DFT results

Crystal & Space group & Theory & Result \\
\hline
orthorhombic ScNiP & Pnma & r2SCAN meta-GGA & mean Bader basin volume (Sc) 10.1 Å³; mean Bader basin volume (Ni) 12.6 Å³; mean Bader basin volume (P) 18.8 Å³ \\
MnNpO4(OH)2 & P-1 & r2SCAN shifted to the HSE06 gap & refractive index at 589 nm (at 46° from b) 2.03; refractive index at 589 nm (at 22° from a) 2.65; refractive index at 589 nm (at 43° from c) 2.97 \\